BeCd6S7 (space group R3) by GW (G0W0 from r2SCAN) => theoretical band gap 2.55 eV
As2Se3 (space group C2/m) by LDA => conduction-band effective mass 0.15 m₀ [lab value: As2Se3 (phase not stated): electron mass 0.36 m_e]
rhombohedral CdF6Mo (space group R-3), +1.6% biaxial strain in the (0001) plane by PBEsol0 => maximum atom-resolved spin moment 1.289 μB
rhombohedral As2TeZn (space group R3m) by HSE06+D3 => theoretical Eg (direct) 1.125 eV, mh* (harmonic average over directions) 0.254 m₀
MgPb3S3Se (space group R3m) by WC (remark: doubtful: it includes the strain energy of another functional's geometry) => formation energy -0.81 eV atom⁻¹
Ir4ZnGa3 (space group P4/mmm) by LDA => DOS near EF (about ±0.2 eV) 0.183 states/eV per atom
monoclinic S4Se2Ti2W (space group Cm) by rev-vdW-DF2 => formation energy -1.09 eV atom⁻¹
orthorhombic CdTe2Zn (space group Pna21) by HSE06 => theoretical band gap 1.85 eV
tetragonal GeTeTl2 (space group I-42d) by PBEsol => theoretical band gap 0.00 eV
cubic CrRh3 (space group Pm-3m), +2% biaxial strain in the (001) plane by PBEsol+DMFT => maximum long-time d-shell magnetic moment in the paramagnetic phase 1.790 μB, largest instantaneous d-shell moment m_inst 2.716 μB, quasi-particle mass in units of the bare band mass 2.609
cubic Cl3CsMn (space group Pm-3m) by PBEsol => theoretical band gap 2.46 eV
hexagonal close-packed Ru, +1.6% biaxial strain in the (0001) plane, other dimensions held by GFN1-xTB (tight binding) => strain energy 11.56 meV/atom, avg. in-plane stress (+ = tension) 7.326 GPa
monoclinic In2Mn7O6 (space group C2/m) by PBEsol => net magnetic moment μ 1.60 μB/atom
triclinic C13H16Ru (space group P-1), at 4 GPa by rVV10 (remark: without LO-TO splitting) => highest phonon wavenumber at q = 0 (without LO–TO splitting) 3170 cm⁻¹
tetragonal CrCu2Se4 (space group P-42m) by LDA (remark: doubtful: it includes the strain energy of another functional's geometry) => formation energy -0.22 eV atom⁻¹
Ag7Al (space group Fm-3m) by LDA => DOS near EF (about ±0.2 eV) 0.213 states/eV per atom